Formula; Space group; Case; Method; Remark; Isotropic ⁴³Ca hyperfine coupling a [MHz]; Axial ⁴³Ca hyperfine coupling b (A∥ = a + 2b) [MHz]
corundum (Al2O3); -; C-Ca pair (CO–CaAl), charge 0, spin 1/2, about C1 symmetry, nucleus: Ca with 5 O at 2.10 to 2.48 Å and 1 C at 2.31 Å, part of the defect, 2.31 Å from the atom with the most spin; DD-PBE0 on HSE06 geometries; "this charge is never the stable one; the isotropic part lacks core polarization"; 3.10; -0.88
monoclinic HfO2; P21/c; Ca on Hf's site next to Ta on Hf's site, charge 0, spin 1/2, about C1 symmetry, nucleus: Ca with 7 O at 2.25 to 2.37 Å, part of the defect, 2.35 Å from the atom with the most spin; HSE06; "this charge is never the stable one; the isotropic part lacks core polarization"; -9.83; -2.48
monoclinic Ga2O3; -; Ca-Zn pair (CaGa–ZnGa), charge -1, spin 1/2, on the Ga site with 4 O at a mean 1.84 Å and the Ga site with 6 O at a mean 2.00 Å, about C1 symmetry, nucleus: Ca with 6 O at 2.18 to 2.32 Å, part of the defect, 2.24 Å from the atom with the most spin; r2SCAN on HSE06 geometries; the isotropic part lacks core polarization; 3.25; -0.12
cubic Y2O3; #206; Ca-Hf pair (CaY–HfY), charge -1, spin 1/2, on the Y site with 6 O at a mean 2.28 Å and the Y site with 6 O at a mean 2.28 Å, about C1 symmetry, nucleus: Ca with 6 O at 2.35 to 2.46 Å, part of the defect, 5.4 Å from the atom with the most spin; PBEsol on HSE06 geometries; the isotropic part lacks core polarization; -1.50; -0.02